{"formula": "zinc-blende GaAs", "sg": "F-43m", "case": "neutral As-on-Ga antisite, 54-atom cell", "xc": "GGA-PBE", "mean outward shift of the defect site's first shell of neighbours [Å]": 0.098, "largest shift of a host atom [Å]": 0.098}
{"formula": "half-Heusler MnCoSb (110)", "sg": "#216", "case": "6.2 Å film", "xc": "MACE-MPA-0 (machine-learned potential)", "surface energy [J/m2]": 1.14}
{"formula": "LaTi2BiO6", "sg": "R32", "case": "N substituting for O (3-fold site), 1 in 18", "xc": "GGA-PBEsol", "density of states within about 0.4 eV of the Fermi level [states/eV per atom]": 0.425}
{"formula": "indium metal", "sg": "#139", "xc": "GGA-PBEsol", "density [g/cm³]": 7.484, "mean distance to the nearest neighbour [Å]": 3.276, "observed": "density = 7.29 g/cm³ (face-centred tetragonal, 293 K, X-ray diffraction)"}